DFT results

the prereaction complex for the ligand exchange Pt(CH$_{2}$CHCH$_{2}$)$_{2}$(g) + BH$_{3}$(g) → PtH(CH$_{2}$CHCH$_{2}$)(g) + BH$_{2}$CH$_{2}$CHCH$_{2}$(g) (2S+1 = 1) was studied in ωB97X-D3(BJ), where its B-C distance (bond that the reaction forms) equals 3.13 Å and its B-C Mayer bond order (bond that the reaction forms) equals 0.02.